{"formula": "amorphous InGaZnO₄", "case": "O atom (bonded to 2 Ga and 1 Zn; 3.30 Å from the defect) at an O vacancy holding one H (charge -1; as H on metal; the missing O was bonded to 2 In, 1 Ga and 1 Zn; nearest metals In at 1.6 Å, In at 2.0 Å, Zn at 2.2 Å, Ga at 3.3 Å and Ga at 3.4 Å)", "xc": "r²SCAN", "remark": "not checked against measurements; a learned potential made the glass; metals trap two of the electrons, and in HSE06 such forms are almost never as stable as charge +1; without the cell's charged background, about 0.2 eV higher per unit of positive charge; with the core hole its sign may differ", "O 1s binding energy shift without final-state effects, relative to the O average in the defect-free film [eV]": 0.18, "initial-state O 1s core-level binding energy shift relative to the same atom in the defect-free structure [eV]": 0.11}